Simulation summary

Crystal; Symmetry; Theory; net magnetic moment μ [μ_B/atom]
Ni5Ir2Zn; P4/mmm, No. 123; DFT-r2SCAN; 0.63